Computed values

1. Al_6 cluster on the clean TiN(100) surface, no reaction with the surface: r2SCAN+rVV10 (remark: this method missed its lab check) energy of the heaped or upright form less the flat-lying form 0.66 eV
2. monolayer MoS2 with an adsorbed Rh_4 cluster, no reaction with the surface: r2SCAN+rVV10 (remark: this method missed its lab check) energy of the heaped or upright form less the flat-lying form -0.42 eV
3. a 5-atom Bi cluster on Si(100)-(2×1), with one H on each dimer atom, unreacted with the surface: PBEsol (remark: the same calculation in r2SCAN+rVV10 missed its lab check; the flat form isn't level) energy of the heaped or upright form less the flat-lying form -1.07 eV
4. Ru_3 on the (101) surface of α-cristobalite SiO2 bearing 4.9 F atoms per nm², no reaction with the surface: PBEsol (remark: the same calculation in r2SCAN+rVV10 missed its lab check; rests on an intact structure that is metastable against reacting with the surface) energy of the heaped or upright form less the flat-lying form -0.32 eV
5. supported W_5 cluster on the θ-TaN(0001) surface with a complete NH layer in the next N positions, no reaction with the surface: r2SCAN+rVV10 (remark: this method missed its lab check; a larger cell may hold a lower, longer shape; rests on an intact structure that is metastable against reacting with the surface; the slab's magnetism may be an artefact; an idealized termination) energy of the heaped or upright form less the flat-lying form -4.97 eV
6. Sn_4 supported on the 0.25 ML (2×2) phase of hcp-bound O on Ru(0001), no reaction with the surface: PBEsol (remark: the same calculation in r2SCAN+rVV10 missed its lab check) energy of the heaped or upright form less the flat-lying form 0.57 eV